Calculated properties

a free-standing (111) slab of polar orthorhombic (Pca21) HfO2 with 5 cation layers (polar axis ∥ c, biaxial strain ε = -1.5%, uncapped) was studied in r2SCAN+rVV10 (remark: not checked against measurements), where its average bond length d_avg in cation layer 1 counted from the face on the positive side of the polarization equals 2.103 Å, its average bond length d_avg in cation layer 2 counted from the face on the positive side of the polarization equals 2.112 Å, its average bond length d_avg in cation layer 3 counted from the face on the positive side of the polarization equals 2.112 Å, its average bond length d_avg in cation layer 4 counted from the face on the positive side of the polarization equals 2.113 Å and its average bond length d_avg in cation layer 5 counted from the face on the positive side of the polarization equals 2.095 Å.
Ga-on-Al substitutional defect near the amorphous Al2O3/amorphous InGaZnO4 heterointerface (1.8 Å into the amorphous Al2O3 from interface 1, at a site bonded to 4 O, Fermi level at the VBM of amorphous InGaZnO4, against α-Ga and fcc Al) was studied in HISS (remark: one site in one model; a hybrid's energy for a metal is a doubtful reference; not checked against measurements), where its formation energy of the defect with charge q = 0 equals 2.96 eV.
Within r2SCAN+rVV10//rev-vdW-DF2, the bond scission of adsorbed SiFN(CH3)2 that gives N(CH3)2* and SiF* on the Si-terminated (10-12) surface of NbSi2 (remark: not checked against measurements) is found to have an energy change of the surface reaction, each species adsorbed on its own of -0.39 eV.
Within PBEsol (partly with r2SCAN force constants) + T-matrix and Boltzmann transport, a Sb-for-C substitution (Sb_C) in 4H-SiC in P63mc (4H polytype, C(h) site, q = +1, no phonon-carrier scattering, defect concentration 1×10²⁰ cm⁻³) (remark: the same calculation in r2SCAN missed its lab check on dopants that give free carriers; the defect's scattering is probably a little low; from a small supercell, whose images affect the defect strongly) is found to have a mean phonon-defect scattering rate τ⁻¹ at a frequency of 2 THz of 2.5 ns⁻¹, a mean phonon-defect scattering rate τ⁻¹ at a frequency of 3 THz of 45 ns⁻¹, a mean phonon-defect scattering rate τ⁻¹ at a frequency of 4 THz of 690 ns⁻¹, a mean phonon-defect scattering rate τ⁻¹ at a frequency of 6 THz of 64 ns⁻¹, a mean phonon-defect scattering rate τ⁻¹ at a frequency of 8 THz of 130 ns⁻¹ and a mean phonon-defect scattering rate τ⁻¹ at a frequency of 12 THz of 110 ns⁻¹.
Within ωB97M-V//ωB97X-D3(BJ), NCO⁻ formation from AsCl2(NCO) by gas-phase DEA with loss of neutral AsCl2 (remark: not checked against measurements) is found to have a 0 K thermochemical limit for the reaction of -0.26 eV.
Within ωB97M-V//ωB97X-D3(BJ), the gas-phase dissociation Ru(OAc)3⁻ → Ru(OAc)2 + OAc⁻ (remark: not checked against measurements) is found to have a dissociation energy D_0 of 2.13 eV.
Within LAK on r2SCAN geometries, a Zn atom (bonded to 4 O; 3.97 Å from the defect) at interstitial H (charge +1; as a hydroxyl; nearest metals Zn at 2.3 Å, In at 2.4 Å, In at 2.5 Å, Zn at 2.6 Å and In at 3.0 Å) in amorphous In-Ga-Zn oxide (In:Ga:Zn = 5:1:6) (remark: such values missed their lab check; a learned potential made the glass) is found to have a ⁶⁷Zn NQCC (C_Q) of 29.9 MHz.
Within r2SCAN+rVV10, the band of the antisymmetric N-C stretch of CH3 bonded to N (mixed with the skeletal bend at Hf bonded to three N and three Ru; one mode per cell) at the reacting site after the step Hf(NMe2)4 → Hf(NMe2)3* + NMe2* on adsorbate-free Ru(0001) (cell area 1.0 nm²) (remark: the product may have lower forms) is found to have a d_avg of the bonds involved in the stretching mode of 1.446 Å, a bond-parallel Cartesian force constant k∥ between the two bonded atoms of 20.4 eV/Å² and a relative contribution of the named vibration to the band of 62 %.
Within ωB97M-V//PBE0-D3(BJ), the gas-phase reaction Cu(acac)2 + HF → CuF(acac) + Hacac (acac: acetylacetonato) (remark: not checked against measurements; the saddle lies below the separated products; the barrier from the reactants' complex may be much higher) is found to have a one-step barrier height in enthalpy at 298 K with respect to the free reactants of 12.3 kJ/mol, a single-step Gibbs energy of the transition state relative to separated reactants at 298 K and 1 bar of 52 kJ/mol, a single-step Gibbs energy of the transition state relative to separated reactants at 500 K and 1 bar of 81 kJ/mol and a single-step Gibbs energy of the transition state relative to separated reactants at 700 K and 1 bar of 109 kJ/mol.
Triethylaluminium adsorbed on a-SiO2 (4.1 OH/nm²) (1.45 nm² supercell) was studied in r2SCAN+rVV10 (remark: not checked against measurements; one patch of a glass that a learned potential made; the slab has a lower form), where its E_ads of the molecule (negative = bound) equals -1.25 eV.
Within r²SCAN, interstitial C at the Σ7 (321)[-111] symmetric tilt grain boundary in CsCl-type NiAl (3.26 solute atoms per nm²) is found to have a minimum C-Ni distance of 1.97 Å, a minimum C-Al distance of 2.16 Å, a carbon solute charge by Bader partitioning of -2.17 e and a GB expansion along the plane normal, referenced to the clean GB of 0.07 Å.
Within r2SCAN-D4/SMD//B3LYP-D4 with 12 explicit outer waters, the acid ionization [Fe(C6H5O7)(H2O)3](aq) ⇌ H⁺(aq) + [Fe(C6H5O7)(OH)(H2O)2]⁻(aq) (ligand, in any protonation state: citrate) (remark: the same calculation in ωB97M-V/SMD missed its lab check; the method's mean absolute error on like measurements is 2.6 log units) is found to have a pK_a at 25 °C of 1.7.
A S-for-N substitution (S_N) in beta-Si3N4 in P63/m (substitutional on Wyckoff letter c (multiplicity 2), silicon coordination number 3, mean neighbour distance 1.73 Å) was studied in r²SCAN, where its r_min(S–Si), charge state q = -1 equals 2.03 Å and its magnitude of the S displacement from its lattice site for defect charge -1 equals 0.20 Å.
Within HSE06 on r2SCAN+rVV10 geometries, wurtzite GaN containing 41.7 at.% scandium relative to total cations (Ga28Sc20N48 SQS (one configuration), (0001) film strained biaxially by 0%, homogeneous +P to -P or reverse switching through the layered hexagonal structure) (remark: not checked against measurements) is found to have a barrier height for polarization switching of 268.4 meV per formula unit.
Randomly placed interstitial O atoms in Rh in Fm-3m (12.0 per 100 lattice sites) was studied in PBEsol, where its density equals 11.8 g/cm3 and its ΔV/V0 vs. the defect-free crystal with equal site count (uncertainty ≥ 0.5 percentage points) equals 9.7 %.
AlMe3 adsorbed on the bare (10-10) surface of GaN (coverage 1.01 per nm², reacted: split into AlCH3 (on Ga and N) and 2 × CH3 (on Ga), 2 Al-C bonds opened) was studied in HSE06-D3//r2SCAN+rVV10 (remark: not checked against measurements; counts from the monomer, though the vapour can be largely dimers; other products may be lower), where its E_ads for reactive adsorption from the gas phase (negative if exothermic) equals -3.57 eV.
N on O's site in amorphous Ga2O3 (at an O site originally bonded to Ga at 1.81 Å, Ga at 1.87 Å, Ga at 1.92 Å) was studied in DD-PBE0 (remark: a learned potential made the glass; not checked against measurements, and a related check on crystals missed; a single hole may be bound too weakly; one site in one model), where its effective Hubbard correlation energy U of the defect equals 0.01 eV.
Within PBEsol at r2SCAN's lattice, a pair made of a Mg-for-Zn substitution and interstitial H (Mg_Zn–H_i) in wurtzite ZnO in P63mc (charge +1, Cs symmetry, local vibrational mode: the 3rd highest of 7 found about its light atoms, a bend or wag of H across its bond to O) is found to have a wave number within the harmonic approximation of 627 cm⁻¹.
H2 adsorbed on clean CoSi2(111) terminated by a Si-Co-Si trilayer (1.10 nm² supercell) was studied in transition-state theory on optB88-vdW//r2SCAN+rVV10 (remark: not checked against measurements), where its decadic logarithm of the molecular desorption rate constant in s⁻¹ at 150 °C equals 11.0, its decadic logarithm of the molecular desorption rate constant in s⁻¹ at 250 °C equals 11.0, its decadic logarithm of the molecular desorption rate constant in s⁻¹ at 350 °C equals 11.0 and its decadic logarithm of the molecular desorption rate constant in s⁻¹ at 450 °C equals 11.0.
The reaction HfCl4 → HfCl3* + Cl* at a full inhibitor layer of butyltrihydroxysilane (bound by Si(nBu)(OH)3 → SiC4H11O3* + ½ H2; 5.4 per nm²) on clean tungsten (110) surface (10 Pa gas pressure, 1.48 nm² cell) was studied in transition-state theory on r2SCAN+rVV10 (remark: not checked against measurements; from a constrained structure, not a true saddle; the inhibitors move aside, over an unknown barrier; the top may be a constrained point on the way into the layer; with estimated vibrations), where its log10(A / s⁻¹) for the reaction from the adsorbed state at 250 °C equals 11.3 and its base-10 logarithm of the unimolecular rate constant from the adsorbed state in s⁻¹ at 250 °C equals -20.9.
a pair of neutral C and Sb atoms in vacuum (energetically lowest electronic state obtained) was studied in scalar-relativistic r2SCAN (remark: the basis may hold a barely bound electron too tightly), where its E_HOMO at R = 0.15 Å equals -0.82 eV.
Within B3LYP-D4/C-PCM, the first transition state of Ga-O bond breaking in the wet etching of Ga2O3 by aqueous HF2⁻ (cluster model Ga(OH)2(H2O)-OGa(OH)2(H2O)) (3 further explicit waters, etchant at 1 mol/L, a path on which the metal first binds the new group; at this point: Ga-F forms and H transfer) is found to have a r(Ga–O_leaving) of 1.906 Å, an abs(ν_imag) of 50 cm⁻¹, a length of the forming Ga–F bond of 2.729 Å and a ∠(forming bond, bond to LG) of 83 °.
Within r²SCAN, an In atom (bonded to 6 O; 2.98 Å from the defect) at interstitial H (charge -1; as a hydroxyl; nearest metals Ga at 2.4 Å, Zn at 2.5 Å, Ga at 2.8 Å, Ga at 2.9 Å and In at 3.0 Å) in In-Ga-Zn oxide (amorphous, 4:2:3 metal atomic ratio) (remark: not checked against measurements; a learned potential made the glass; it may ionize in a larger cell; metals trap two of the electrons, and in HSE06 such forms are almost never as stable as charge +1; includes a lasting rearrangement of the glass; without the cell's charged background, about 0.2 eV higher per unit of positive charge; with the core hole its sign may differ) is found to have an initial-state In 1s binding energy relative to the average for indium in the defect-free film of 0.25 eV and an initial-state In 1s core-level binding energy shift relative to the same atom in the defect-free structure of 0.45 eV.
Within r2SCAN+rVV10, (Ca, Ta)-codoped w-GaN with Ca on 16.7% and Ta on 8.33% of cation sites (relaxed lattice parameters and positions (zero stress), one Ga36Ca8Ta4N48 SQS, no configurational averaging) is found to have a mean basal-plane Born effective charge of N (⊥ c) of -2.71 e and a mean c-axis Born effective charge of N of -2.82 e.
An isolated 0.72 nm thick (0001) slab of TaN in P-6m2 (5 atomic layers thick, Ta-terminated top and bottom, top side covered with 6.7 ordered N adatoms per nm²) was studied in RPBE on rescaled r2SCAN geometries (remark: not checked against measurements), where its surface binding energy per adsorbed N atom with respect to ½ N2 (negative if favourable, not ZPE-corrected) equals -2.07 eV.
the cyclo[CH2CHCHCHCHCH] surface species on molybdenum (321) was studied in rev-vdW-DF2, where its sum of net atomic Bader charges over the adsorbate equals -0.85 e, its Δφ on adsorption at 1.11 nm² per adsorbate equals -0.51 eV and its maximum harmonic vibrational wavenumber of the adsorbate equals 3094 cm⁻¹.
Within r2SCAN-D4/SMD//B3LYP-D4 with no outer waters, the aqueous half-reaction [MoOF4(OH)]⁻ + H⁺ + e⁻ ⇌ [MoOF4(H2O)]⁻ (remark: the same calculation in ωB97M-V/SMD missed its lab check; the method's mean absolute error on like measurements is 0.26 V) is found to have a standard reduction potential vs. SHE of 0.33 V.
Within PBEsol, Al solute atom in the Σ9 (114)/[1-10] symmetric tilt GB of face-centred cubic Ir (A = 1.25 nm² per solute) (remark: only its sign in r2SCAN was checked against measurements; the parted cell's thin grains changed as it relaxed) is found to have a ΔW_sep per solute atom (Rice-Wang), as-cleaved solute site, negative for embrittlement of -0.31 eV.
An N atom (bonded to 2 C and Ta; one of 3 alike) of intact adsorbed Ta(NMe2)5 on RuAl(110) (clean surface) (adsorbed at an areal density of 1.00/nm²) was studied in r2SCAN ΔSCF on r2SCAN+rVV10 geometries (remark: its lab check passed, but had no case like this; at best metastable, as a reacted form is lower), where its N 1s BE (vs. EF, one-point calibration to experiment) equals 397.86 eV.
Mg-doped, O-deficient anatase TiO2 (1 Mg_Ti + 1 V_O in 8 f.u.) (stress-free Cm phase, most stable arrangement tested, ideal anatase frame with a ≤ b) was studied in PBEsol (remark: not checked against measurements; the anatase cell is probably only metastable; an anion lies between two sites, so this means little; includes local shifts around the defects), where its polar displacement parallel to a averaged over titanium sites equals 0.000 Å, its mean polar displacement Δ_Ti along b equals 0.024 Å and its mean Ti polar displacement along the c axis equals 0.001 Å.
Within ωB97M-V//ωB97X-D3(BJ), gaseous PdO2⁺ (doublet, cation of: palladium dioxide) (remark: spin-contaminated) is found to have an electronic energy of the sextet relative to the doublet of 0.34 eV.
A Hf atom (in Cl3Hf; bonded to 3 Cl, and to 3 O of the surface) of the adsorbed product of the step O-H* + HfCl4 → O-HfCl3* + HCl on (0001)-oriented α-Al2O3 with its surface hydroxylated to 15.3 bridging OH per nm² (adsorbed at an areal density of 0.73/nm²) was studied in r2SCAN ΔSCF on r2SCAN+rVV10 geometries (remark: its lab check passed, but had no case like this; its calibration, in a metal, may not carry over; the product may have lower forms; less sure for a transition metal in a compound), where its Hf 4f7/2 core-level binding energy (CLBE, from the surface's pre-adsorption vacuum level, aligned to one measured peak) equals 21.09 eV.